Calculated properties

With HSE06, we obtain for Ru on Ti's site in tetragonal SrTiO3 [I4/mcm] (charge +1, spin 3/2, about C1 symmetry, nucleus: O with 1 Ru at 1.91 Å, 1 Ti at 2.06 Å and 2 Sr at 2.68 Å, 1.91 Å from the atom with the most spin) (remark: some of the distortion may be the host's own) a principal ¹⁷O hyperfine value (smallest in size) of 6.10 MHz, a principal ¹⁷O hyperfine value (middle in size) of -8.45 MHz, a principal ¹⁷O hyperfine value (largest in size) of -8.86 MHz and a core-polarization part of the isotropic ¹⁷O hyperfine coupling of 6.93 MHz.

Calculations on the $\mathrm{Ta_{Zr}}$–$\mathrm{N_{O}}$ center in m-O$_2$Zr (charge -1, spin 1/2, on the O site with 4 Zr at a mean 2.21 Å, about C1 symmetry, nucleus: O with 3 Zr at 2.15 to 2.28 Å and 1 Ta at 2.26 Å, 2.26 Å from the atom with the most spin) with HSE06 yield a principal ¹⁷O hyperfine value (smallest in size) of 2.86 MHz, a principal ¹⁷O hyperfine value (middle in size) of 4.36 MHz, a principal ¹⁷O hyperfine value (largest in size) of -5.81 MHz and a core-polarization part of the isotropic ¹⁷O hyperfine coupling of 1.24 MHz.

With HSE06, we obtain for F on O's site next to Si on Hf's site in HfZrO4 [Pc] (polar orthorhombic phase, Hf and Zr in alternate (001) planes, charge 0, spin 1/2, on the O site with 2 Hf and 1 Zr at a mean 2.11 Å, about C1 symmetry, nucleus: O with 1 Hf at 2.09 Å and 2 Zr at 2.09 to 2.17 Å, 2.53 Å from the atom with the most spin) (remark: this charge is never the stable one) a principal ¹⁷O hyperfine value (smallest in size) of -28.8 MHz, a principal ¹⁷O hyperfine value (middle in size) of -29.0 MHz, a principal ¹⁷O hyperfine value (largest in size) of -42.2 MHz and a core-polarization part of the isotropic ¹⁷O hyperfine coupling of 2.90 MHz.

With HSE06, we obtain for Lu on Hf's site in monoclinic HfO2 [P21/c] (charge 0, spin 1/2, about C1 symmetry, nucleus: O with 3 Hf at 2.04 to 2.16 Å, 2.71 Å from the atom with the most spin) (remark: a lower, rearranged state exists) a principal ¹⁷O hyperfine value (smallest in size) of 0.79 MHz, a principal ¹⁷O hyperfine value (middle in size) of 1.27 MHz, a principal ¹⁷O hyperfine value (largest in size) of -35.9 MHz and a core-polarization part of the isotropic ¹⁷O hyperfine coupling of 10.4 MHz.

With HSE06, we obtain for Sn on Si's site next to interstitial Na in alpha-quartz SiO2 [P3221] (charge 0, spin 1/2, about C1 symmetry, nucleus: O with 2 Si at 1.61 to 1.62 Å, 3.46 Å from the atom with the most spin) a principal ¹⁷O hyperfine value (smallest in size) of -12.2 MHz, a principal ¹⁷O hyperfine value (middle in size) of -12.3 MHz, a principal ¹⁷O hyperfine value (largest in size) of -17.5 MHz and a core-polarization part of the isotropic ¹⁷O hyperfine coupling of 1.01 MHz.

With HSE06, we obtain for Hf on Al's site next to Y on Al's site in α-Al2O3 [R-3c] (charge 0, spin 1/2, about C3 symmetry, nucleus: O with 2 Al at 1.83 to 1.85 Å, 1 Hf at 2.14 Å and 1 Y at 2.28 Å, 2.14 Å from the atom with the most spin, mean of 3 alike) a principal ¹⁷O hyperfine value (smallest in size) of -2.10 MHz, a principal ¹⁷O hyperfine value (middle in size) of -2.47 MHz, a principal ¹⁷O hyperfine value (largest in size) of -14.2 MHz and a core-polarization part of the isotropic ¹⁷O hyperfine coupling of 2.03 MHz.

Calculations on the $\mathrm{Be_{Ga}}$–$\mathrm{Al_{Ga}}$ center in monoclinic Ga$_2$O$_3$ (charge 0, spin 1/2, on the Ga site with 4 O at a mean 1.84 Å and the Ga site with 6 O at a mean 2.00 Å, about C1 symmetry, nucleus: O with 1 Be at 1.60 Å and 2 Ga at 1.83 to 1.94 Å, 2.7 Å from the atom with the most spin, the lower in isotropic coupling's size of 2 such) with HSE06 yield a principal ¹⁷O hyperfine value (smallest in size) of 0.96 MHz, a principal ¹⁷O hyperfine value (middle in size) of 1.10 MHz, a principal ¹⁷O hyperfine value (largest in size) of -10.9 MHz and a core-polarization part of the isotropic ¹⁷O hyperfine coupling of 3.09 MHz.

Calculations on the $\mathrm{v_{O}}$–$\mathrm{P_{Si}}$ center in zircon-type HfO$_4$Si (charge 0, spin 1/2, about Cs symmetry, nucleus: O with 1 P at 1.64 Å and 2 Hf at 2.14 to 2.24 Å, 4.3 Å from the atom with the most spin, mean of 2 alike) with HSE06 (remark: this charge is never the stable one) yield a principal ¹⁷O hyperfine value (smallest in size) of -31.3 MHz, a principal ¹⁷O hyperfine value (middle in size) of -31.7 MHz, a principal ¹⁷O hyperfine value (largest in size) of -45.5 MHz and a core-polarization part of the isotropic ¹⁷O hyperfine coupling of 2.96 MHz.

Calculations on the $\mathrm{Ge_{Y}}$–$\mathrm{Al_{Y}}$ center in cubic O$_3$Y$_2$ [Ia$\bar{3}$, #206] (charge 0, spin 1/2, on the Y site with 6 O at a mean 2.28 Å and the Y site with 6 O at a mean 2.28 Å, about C1 symmetry, nucleus: O with 1 Ge at 1.82 Å and 2 Y at 2.25 to 2.32 Å, 1.82 Å from the atom with the most spin) with HSE06 (remark: this charge is never the stable one) yield a principal ¹⁷O hyperfine value (smallest in size) of -29.9 MHz, a principal ¹⁷O hyperfine value (middle in size) of -30.0 MHz, a principal ¹⁷O hyperfine value (largest in size) of -74.1 MHz and a core-polarization part of the isotropic ¹⁷O hyperfine coupling of 11.4 MHz.

Calculations on the $\mathrm{Mg_{Ti}}$–$\mathrm{F_{O}}$ center in rutile (O$_2$Ti) (charge 0, spin 1/2, about C1 symmetry, nucleus: O with 3 Ti at 1.93 to 2.06 Å, 2.69 Å from the atom with the most spin, mean of 2 alike) with HSE06 (remark: this charge is never the stable one) yield a principal ¹⁷O hyperfine value (smallest in size) of -1.97 MHz, a principal ¹⁷O hyperfine value (middle in size) of -2.37 MHz, a principal ¹⁷O hyperfine value (largest in size) of -21.4 MHz and a core-polarization part of the isotropic ¹⁷O hyperfine coupling of 5.32 MHz.

With HSE06, we obtain for the $\mathrm{v_{Mg}}$–$\mathrm{Na_{Mg}}$ center in B1 MgO (charge 0, spin 3/2, about Cs symmetry, nucleus: O with 5 Mg at 2.04 to 2.08 Å, 3.05 Å from the atom with the most spin, mean of 2 alike) a principal ¹⁷O hyperfine value (smallest in size) of -1.01 MHz, a principal ¹⁷O hyperfine value (middle in size) of 1.24 MHz, a principal ¹⁷O hyperfine value (largest in size) of -14.0 MHz and a core-polarization part of the isotropic ¹⁷O hyperfine coupling of 5.27 MHz.

With HSE06, we obtain for the $\mathrm{N_{O}}$–$\mathrm{Ag_{Zn}}$ center in wurtzite OZn (charge +1, spin 1/2, about Cs symmetry, nucleus: O with 4 Zn at 1.94 to 1.98 Å, 4.08 Å from the atom with the most spin, mean of 2 alike) (remark: this charge is never the stable one; the ground state is unsure) a principal ¹⁷O hyperfine value (smallest in size) of 6.97 MHz, a principal ¹⁷O hyperfine value (middle in size) of 7.32 MHz, a principal ¹⁷O hyperfine value (largest in size) of 14.4 MHz and a core-polarization part of the isotropic ¹⁷O hyperfine coupling of -1.95 MHz.